DFT results

Formula; Symmetry; System; Theory; Remark; Result
hafnon (HfSiO₄); -; Si vacancy defect, total magnetic moment 1 μB for q = -1 and 2 μB for q = -2, metastable configuration at q = -1; DD-r2SCAN; "may be a broken-symmetry spin state; one charge is never the lowest (negative U); the spin is unsure; such values missed their lab check"; "vertical emission energy for recombination of a conduction band electron with the defect in charge state -1 3.85 eV; vertical photoionization energy for electron emission from charge state -2 7.04 eV; Eem for hole capture at q = -2 (vertical, if radiative) 1.55 eV; E_opt (vertical), hole photoionization to the valence band from charge -1 4.73 eV"
a-InGaZnO₄ at a low density of 4.75 g/cm³; -; "O atom (bonded to 2 Ga and 1 Zn; 2.88 Å from the defect) at interstitial H (charge -1; as a hydroxyl; nearest metals Zn at 2.5 Å, In at 2.9 Å, Ga at 3.3 Å, Ga at 3.4 Å and Zn at 3.6 Å)"; r2SCAN; "not checked against measurements; a learned potential made the glass; it may ionize in a larger cell; metals trap two of the electrons, and in HSE06 such forms are almost never as stable as charge +1; without the cell's charged background, about 0.2 eV higher per unit of positive charge; with the core hole its sign may differ"; "O 1s XPS binding energy shift (initial-state approximation) referenced to the mean of all O sites in the defect-free film 0.19 eV; initial-state O 1s core-level binding energy shift relative to the same atom in the defect-free structure -0.02 eV"
gaseous VF4; -; name: vanadium tetrafluoride; ωB97M-V without VV10//ωB97X-D3(BJ); "not checked against measurements; a structure keeps a stray imaginary mode"; mean static electronic polarizability ⟨α⟩ 5.00 Å3
hydroxyl-terminated α-Al₂O₃(0001) (15.3 μ-OH/nm²); -; "band of the Al-O stretch of OH bonded to two Al (mixed with the bend of OH bonded to two Al; 2 modes per cell) at the reacting site after the step O-H* + O-MoF5* → (O)2MoF4* + HF (earlier: MoF6 binds at O-H and loses F as HF), 1.4 nm² surface cell"; r2SCAN+rVV10; "not checked against measurements; the product may have lower forms; less sure, as it couples to atoms that were held"; infrared intensity I⊥ (per cell, field perpendicular to the surface plane) 28 km/mol
the gas-phase reaction AlH2(CF3) → AlH(CF3) + H; -; -; PBE0-D3(BJ); not checked against measurements; "BDE_298 332.3 kJ/mol; reaction entropy at 298 K and 1 bar 110 J/(mol K)"
isolated Tc⁰–La⁰ atom pair; -; state: lowest found, energy reference: free atoms; scalar-relativistic Hartree-Fock; not checked against measurements; "interaction energy at a separation of 1.4 Å 41.97 eV; interaction energy at a separation of 1.5 Å 26.30 eV; interaction energy at a separation of 1.6 Å 16.51 eV; interaction energy at a separation of 1.8 Å 6.431 eV; interaction energy at a separation of 2 Å 2.683 eV"
TiSi₂; Fddd; C54 phase, b < a < c, uniaxial tension along [001], all other stress components relaxed; r2SCAN; past the first instability in r2SCAN; "separation of the titanium–silicon neighbours most extended by the load at 10% applied tensile strain 2.724 Å; separation of the titanium–silicon neighbours most extended by the load at 12.5% applied tensile strain 2.769 Å; separation of the titanium–silicon neighbours most extended by the load at 15% applied tensile strain 2.814 Å; separation of the titanium–silicon neighbours most extended by the load at 17.5% applied tensile strain 2.858 Å; separation of the titanium–silicon neighbours most extended by the load at 20% applied tensile strain 2.902 Å; separation of the titanium–silicon neighbours most extended by the load at 22.5% applied tensile strain 2.945 Å"
reaction of adsorbed TaCl with adsorbed H to give adsorbed Ta and adsorbed HCl on the Si-terminated (101̄2) surface of TaSi₂; -; -; rev-vdW-DF2; -; "Ta-Cl bond length in the transition state (breaking bond) 4.30 Å; length of the forming Cl-H bond in the transition state 1.51 Å; transition-state imaginary-mode wavenumber with immobile slab atoms, sign dropped 582 cm⁻¹; transition-state net Bader charge of the adsorbate 0.32 e; zero-point vibrational energy correction to the forward reaction barrier -0.10 eV"